First-principles data

r²SCAN+U gives CrGeIrO6 [No. 102] a B/G ratio of 1.97, a compressional wave velocity of 7.41 km/s, a transverse sound velocity of 4.07 km/s, a Debye-averaged speed of sound of 4.54 km/s, a Debye temperature of 628 K and a minimum lattice thermal conductivity of 1.9 W/(m K).